Computed values

Q: What does DFT (r2SCAN) give for Y4AgGa3 (P4/mmm)?
A: The mean Bader basin volume V_Bader of Y is 17.2 Å^3, the mean Bader basin volume V_Bader of Ag is 28.2 Å^3 and the mean Bader basin volume V_Bader of Ga is 29.2 Å^3.

Task: estimate the DFT (r2SCAN) result for Na2CaPbF8 (Pmmm).
Answer: mean Bader basin volume V_Bader of Na 8.1 Å^3, mean Bader basin volume V_Bader of Ca 11.6 Å^3, mean Bader basin volume V_Bader of Pb 12.4 Å^3 and mean Bader basin volume V_Bader of F 14.5 Å^3